1. zinc-blende ZnSe (F-43m), +2% biaxial strain in the (001) plane, other dimensions held: GW (G₀W₀@PBE) theoretical smallest valence-to-conduction band gap at the same k-point 2.134 eV; vs experiment: unstrained ZnSe (zincblende, F-43m): band gap = 2.67 eV
2. TiPd (#123): SevenNet-0 (machine-learned potential) c44 42.54 GPa, ν_H 0.441, longitudinal acoustic velocity (polycrystalline average) 4.599 km s⁻¹, transverse acoustic velocity v_T in polycrystalline form 1.495 km s⁻¹, Debye temperature (elastic) 202.0 K
3. hcp Mg: LDA (remark: doubtful) average DOS within approximately ±0.4 eV of the Fermi level 0.354 states/eV per atom
4. CuAl2-type In₂Ag: SevenNet-0 (machine-learned potential) enthalpy of formation 0.0 eV/atom